DFT results

Q: What does GGA-PBEsol give for a Na2Tl3Br5(110) slab in C2/m (8.4 Å film)?
A: The VBM depth below vacuum is 5.47 eV.